Task: estimate the PBE+D3(BJ) result for Cl1 P1 Zr1 [P3m1] ((0001) in-plane biaxial strain of +0.8%) (remark: without LO-TO splitting).
Answer: highest zone-center phonon 351 cm-1

Task: estimate the PET-MAD-S 1.6 (machine-learned potential) result for ordered HgSe0.75Te0.25 [Cm] (remark: without LO-TO splitting).
Answer: highest zone-center phonon 170 cm-1

Q: What does PET-OMat-S (machine-learned potential) give for Ge2Sc2Te5 [P-3m1] (remark: without LO-TO splitting)?
A: The highest zone-center phonon is 238 cm-1.

Q: What does LDA give for cubic perovskite SrNbO3 [Pm-3m] (-1.5% uniaxial strain along [110]) (remark: without LO-TO splitting)?
A: The highest zone-center phonon is 680 cm-1.

Q: What does rigid-ion Morse (force field) give for MgZn2O3 [P3m1] (-3% biaxial strain in the (0001) plane, other dimensions held) (remark: without LO-TO splitting)?
A: The highest zone-center phonon is 759 cm-1.

Task: estimate the MACE-MPA-0+D3(BJ) (machine-learned potential) result for ordered Cd0.5Hg0.5Te [P3m1] (under 4 GPa) (remark: without LO-TO splitting).
Answer: highest zone-center phonon 162 cm-1

Q: What does PET-MAD-S 1.6+D3(BJ) (machine-learned potential) give for AlH3 [R-3c] (at 1.5 GPa) (remark: without LO-TO splitting)?
A: The highest zone-center phonon is 2104 cm-1.

Q: What does PET-OMat-S (machine-learned potential) give for Al2 Ga1 Ge1 Sr2 [Pmm2] (remark: without LO-TO splitting)?
A: The highest zone-center phonon is 329 cm-1.